SrCaGa<sub>4</sub>O<sub>8</sub> (Imm2) by DFT-HSE06 => computed minimum direct band gap 4.75 eV, computed SOC-corrected band gap 4.75 eV, mass per unit volume 4.65 g/cm3, signed distance to the hull of all other phases (positive above) 17 meV per atom
Sr2La8SnSi5O26 (P1) by DFT-HSE06 => computed minimum direct band gap 5.22 eV, computed SOC-corrected band gap 5.22 eV
MgBe<sub>2</sub>Se<sub>3</sub> (Cc) by DFT-HSE06 => computed minimum direct band gap 3.84 eV, mass per unit volume 3.90 g/cm3, signed distance to the hull of all other phases (positive above) 52 meV per atom
carobbiite (potassium fluoride) by DFT-HSE06 => computed minimum direct band gap 8.40 eV [lab value: band gap = 10.8 eV]
Ca<sub>3</sub>TeO<sub>6</sub> (tricalcium tellurate) (R-3) by r²SCAN+rVV10 => computed minimum direct band gap 4.15 eV
Mg2CdZnS4 (I-42m) by DFT-HSE06 => computed minimum direct band gap 3.50 eV, computed SOC-corrected band gap 3.48 eV
HgCdS<sub>2</sub> (P3m1) by DFT-HSE06 => computed minimum direct band gap 1.18 eV
Ga<sub>2</sub>Se<sub>3</sub> (digallium triselenide) (P6<sub>1</sub>) by DFT-HSE06 => computed minimum direct band gap 1.94 eV, computed SOC-corrected band gap 1.90 eV [lab value: Ga2Se3 (α, sphalerite, F-43m): smallest direct gap = 2.1 eV; Ga2Se3 (β, Cc): band gap = 1.98 eV (300 K, electrical)]